Calculated properties

BEEF-vdW gives Hf4SnS3Se7 (P3m1, No. 156) (+1.6% uniaxial deformation along [1-100]) a calculated band-gap energy of 0.27 eV.

GGA-PBEsol predicts that Si2N2O (Cmc2_1, No. 36) has an electron band mass of 0.46 mₑ.